compound	space group	case	method	remark	result
dimer-reconstructed Si(100)-(2×1) surface with each dimer atom capped by one H	-	etch step H2O2(g) → H2O (near the surface, with no covalent bond to it) + O (on its neighbour Si), with the surface's Si-Si parted (the first reaction of H2O2 near the C-Si dimer bond of (*Si)2(*SiH)CH; C in place of the reacting Si atom), 1.18 nm² cell	r²SCAN+rVV10	not checked against measurements	adsorption energy before reaction (negative if bound) -0.39 eV; reaction energy (from the separated reactants to the product) -2.20 eV
single interstitial Y atom in a-InGaZnO<sub>4</sub>	-	charge +3, Fermi level at mid-gap, mean over cells' lowest sites	PBEsol on r²SCAN geometries	not checked against measurements; a learned potential made the glass	solution energy (against bulk Y) -8.27 eV; solution energy (against a free Y atom) -12.88 eV
Ga(CH<sub>3</sub>)<sub>3</sub> + SiH<sub>2</sub>Cl<sub>2</sub> → GaH(CH<sub>3</sub>)<sub>2</sub> + SiHCl<sub>2</sub>CH<sub>3</sub> TS (ligand exchange, gas phase)	-	singlet path	ωB97X-D3(BJ)	-	magnitude of the imaginary frequency 178 cm-1; Ga-Si distance (additional bond between the two reactants) 2.61 Å; Ga-Si Mayer bond order (additional bond between the two reactants) 0.28; total Hirshfeld charge on the first reactant's atoms 0.14 e
clean m-HfO<sub>2</sub>(-111)	-	N atom (in C2H6N; bonded to 2 C, and to Hf of the surface) of reacted SiMe2(NMe2)2 (split into C4H12NSi (on Hf and O) and C2H6N (on Hf)), coverage 0.76 per nm²	PBEsol ΔSCF on r²SCAN+rVV10 geometries	its lab check passed, but had no case like this; other products may be lower	core-level N 1s binding energy (from the vacuum level of the adsorbate-free surface, calibrated to one measured line) 402.57 eV
the gas-phase dissociative electron attachment e⁻ + MoCl(OMe) → MoCl + OCH3⁻	-	-	B2GP-PLYP-D3(BJ)//ωB97X-D3(BJ)	not checked against measurements	thermochemical threshold energy at 0 K 2.17 eV
amorphous multicomponent oxide with In, Ga and Zn cations in a mole ratio of 1:2:1	-	O atom (bonded to 2 Ga and 1 Zn; 3.51 Å from the defect) at interstitial H (charge -1; as H on metal; nearest metals Ga at 1.6 Å, Zn at 2.1 Å, Ga at 2.7 Å, Ga at 3.1 Å and Ga at 3.2 Å)	r2SCAN meta-GGA	not checked against measurements; a learned potential made the glass; usually not the lowest form at this charge; includes a lasting rearrangement of the glass; without the cell's charged background, about 0.2 eV higher per unit of positive charge; with the core hole its sign may differ	initial-state O 1s binding-energy shift (relative to its element's mean in the defect-free film) 0.29 eV; initial-state O 1s binding-energy shift (relative to the same atom without the defect) 0.19 eV
gold (Au)	Fm-3m	unsupported Ø 1.32 nm nanowire with [100] axial orientation, made, 32 atoms per repeat	r2SCAN meta-GGA	this method missed its lab check on elements' work functions	work function 4.99 eV
aqueous half-reaction [MoOCl2(H2O)3] + H⁺ + e⁻ ⇌ [MoCl2(OH)(H2O)3]	-	-	LC-ωPBE-D3(BJ)/SMD//B3LYP-D4 with no outer waters	the same calculation in ωB97M-V/SMD missed its lab check; the method's mean absolute error on like measurements is 0.44 V	standard reduction potential vs SHE 0.28 V
water-induced Si–Ge bond scission in aqueous SiH<sub>2</sub>(GeH<sub>3</sub>)-GeH<sub>3</sub> (a molecular model of SiGe)	-	3 further explicit waters, in pure water, an alternative to the lowest path found, direct path with no adduct	ωB97M-V/C-PCM//B3LYP-D4	this method missed its lab check; rough, as a constrained structure stands in for a saddle; ωB97M-V's barriers for Ge and SiGe are far above those from measured etch rates	Gibbs energy barrier at 25 °C (largest rise from the reactants or any minimum reached first) 136.4 kJ/mol
amorphous multicomponent oxide with In, Ga and Zn cations in a mole ratio of 3:1:2	-	Zn atom (bonded to 4 O; 3.86 Å from the defect) at an O vacancy (charge +2; the missing O was bonded to 1 In, 1 Ga and 2 Zn; nearest metals Ga at 1.9 Å, In at 2.4 Å, Zn at 2.4 Å, Zn at 2.9 Å and Zn at 3.0 Å)	HSE06 on r²SCAN geometries	such values missed their lab check; a learned potential made the glass; includes a lasting rearrangement of the glass; the sign means little, as η is near 1	quadrupole coupling C_Q of ⁶⁷Zn -22.2 MHz
amorphous InGaZnO4	-	O atom (bonded to 1 Ga and 3 Zn; to 1 Ga and 2 Zn without the defect; 2.20 Å from the defect) at an O vacancy (charge +2; the missing O was bonded to 2 In and 2 Zn; nearest metals Zn at 2.0 Å, In at 2.2 Å, In at 2.5 Å, Zn at 2.6 Å and Ga at 3.1 Å)	r2SCAN meta-GGA	such values missed their lab check; a learned potential made the glass; includes a lasting rearrangement of the glass	quadrupole coupling C_Q of ¹⁷O 1.85 MHz; field-gradient asymmetry η 0.36
Ge–Si bond oxidation in GeH(GeH<sub>3</sub>)(SiH<sub>3</sub>)-SiH<sub>3</sub> (SiGe cluster model) by aqueous H<sub>2</sub>O<sub>2</sub>	-	3 further explicit waters, etchant at 1 mol/L, multistep oxidation	r²SCAN-D4/SMD//B3LYP-D4	this method missed its lab check; ωB97M-V's barriers for Ge and SiGe are far above those from measured etch rates	Gibbs energy barrier at 25 °C (largest rise from the reactants or any minimum reached first) 106.5 kJ/mol; log10 of the Eyring rate per bond in s⁻¹ (25 °C, 1 mol/L of etchant) -5.9
gas-phase dissociation Ta(O)H(OiPr)2⁻ → Ta(O)H(OiPr)⁻ + OiPr	-	-	ωB97M-V//ωB97X-D3(BJ)	not checked against measurements; the ion is at best metastable; a dipole-bound anion wouldn't show in this basis	dissociation energy at 0 K 4.36 eV
polar Pca2₁ HfO<sub>2</sub> containing Cr on 12.5% of cation sites together with compensating O-site vacancies on 3.12% of O sites	-	stress-free, one quasi-random Hf28Cr4O62 cell	HSE06 hybrid DFT	not checked against measurements	calculated band gap (counting any defect levels) 3.94 eV
intermediate of the gas-phase protolysis Si(CH3)3(N(CH3)2) + HI → SiI(CH3)3 + HN(CH3)2	-	singlet, whose only reacting bonds are the old Si-N and the new H-N	ωB97X-D3(BJ)	-	entropy at 298 K and 1 bar relative to the separated reactants -148.5 J/(mol K); total Hirshfeld charge on the first reactant's atoms 0.49 e
atomic F adsorbed on hydroxylated tetragonal SrTiO3(001), SrO-ended, with 3.3 OH that bridge two Sr and 3.3 lattice OH per nm²	-	coverage 0.83 per nm²	r²SCAN+rVV10	the real surface's reconstruction is left out; the surface is metastable, as it has a lower form; a bond of the surface opens	shortest bond from adsorbate F to surface Sr 2.43 Å; shortest hydrogen bond (O-H···F, from the surface's H to the acceptor) 1.55 Å
zinc blende aluminum arsenide	-	antimony replacing aluminum, charge +2	DFT (PBEsol)	from a small supercell, whose images affect the defect strongly	on-site force constant of Sb (in any direction) 10.8 eV/Å²
Cl–Hf pair (neutral atoms, isolated)	-	lowest electronic state found	scalar-relativistic r²SCAN	-	highest occupied orbital energy (0.3 Å apart) -3.59 eV; highest occupied orbital energy (0.35 Å apart) -2.82 eV; highest occupied orbital energy (0.4 Å apart) -3.01 eV; highest occupied orbital energy (0.45 Å apart) -3.59 eV; highest occupied orbital energy (0.5 Å apart) -3.45 eV; highest occupied orbital energy (0.6 Å apart) -3.45 eV
gaseous Fe(iPr-amd)3	-	iPr-amd: N,N'-diisopropylacetamidinato	PBE0-D3(BJ)	a ground state's spin is unsure	shortest Fe-N distance (centre to ligand) 2.088 Å; longest Fe-N distance (centre to ligand) 2.132 Å; intrinsic atomic orbital charge on the central Fe 1.71 e; Bader charge on the central Fe 1.80 e
adsorbate-free Si(001)-(2×1)	-	reaction Si2H6(g) → Si2H5* + H* (dissociative adsorption; Si2H5 goes to the Ga atom and H to the Si atom) at the two atoms of one dimer (bare Si and bare Ga), 2.36 nm² cell	rev-vdW-DF2//r²SCAN+rVV10	not checked against measurements; one fragment hasn't reached its own site; other bonds change too	reaction energy (from the separated reactants to the product) -0.72 eV
clean tungsten (110) surface	-	reaction Hacac → acac* + H* (by O-H scission; Hacac = acetylacetone (enol)), 1.13 nm² cell, gas at 10 Pa	transition-state theory on rev-vdW-DF2//r²SCAN+rVV10	this method missed its lab check on sticking probabilities; with estimated vibrations	log10 of the net rate per site in s⁻¹, ignoring competing reactions (150 °C) 3.7; log10 of the net rate per site in s⁻¹, ignoring competing reactions (250 °C) 4.3; log10 of the net rate per site in s⁻¹, ignoring competing reactions (350 °C) 4.3; log10 of the net rate per site in s⁻¹, ignoring competing reactions (450 °C) 4.3
bare Cu(111)	-	reaction HfCl4 → HfCl3* + Cl* at a full inhibitor layer of methanesulfonic acid (bound by MeSO3H → CH3SO3* + ½ H2; 5.4 per nm²), 1.48 nm² cell, gas at 10 Pa	transition-state theory on rev-vdW-DF2//r²SCAN+rVV10	not checked against measurements; an inhibitor lifts off the surface, over an unknown barrier; from a constrained structure, not a true saddle; includes a rearrangement of the surface; the inhibitors move aside, over an unknown barrier; the reference layer relaxed to a lower form; the top may be a constrained point on the way into the layer; with estimated vibrations	log10 of the net rate per site in s⁻¹, ignoring competing reactions (150 °C) 4.2; log10 of the net rate per site in s⁻¹, ignoring competing reactions (250 °C) 4.0; log10 of the net rate per site in s⁻¹, ignoring competing reactions (350 °C) 2.0
wurtzite aluminum nitride	-	selenium replacing nitrogen, in its lowest form at each charge	HSE06 hybrid DFT	not checked against measurements	relaxation volume (charge +1, Fermi level at the valence band top) 15.6 Å³; relaxation volume (charge +1, Fermi level at the conduction band bottom) 22.6 Å³; slope of the formation energy with tensile biaxial strain in the (001) plane (charge +1, Fermi level at the valence band top) -215 meV/%; slope of the formation energy with tensile strain under uniaxial stress along [100] (charge +1, Fermi level at the valence band top) -76 meV/%
gaseous TeH	-	name: tellurium monohydride	binary-encounter-Bethe (BEB) theory on Hartree-Fock orbitals with an ωB97M-V threshold	not checked against measurements	peak total electron-impact ionization cross section 5.90 Å²; electron energy at the peak of the ionization cross section 50 eV